Calculated properties

When Mn2CoIrSi2 [No. 26] is calculated with r2SCAN+rVV10 (remark: doubtful: it includes the strain energy of another functional's geometry), the mixing energy relative to MnCoSi and MnIrSi in the Pnma structure is 20.31 meV per atom.